First-principles data

H_i near the a-HfO2/a-Al2O3 interface, host a-Al2O3, depth from interface 1: 1.9 Å, bonded neighbors: 1 O at q = +1, 2 Al at q = -1 | DFT-r2SCAN (remark: one site in one model; a metastable level in HSE06; the H stays a proton, with its electrons on the stack's own atoms; not converged with the cell's size; the same calculation in HSE06 missed its lab check) | Et − Ev (0/-1), a-HfO2: 1.70 eV
O_i near the a-HfO2/a-SiO2 interface, host a-HfO2, depth from interface 1: 5.3 Å, bonded neighbors: 2 O at q = +2, 3 Hf at q = -2 | TASK (remark: one site in one model; the defect moves or rebonds away from this site; not converged with the cell's size; the same calculation in HSE06 missed its lab check) | Et − Ev (0/-2), a-HfO2: 1.05 eV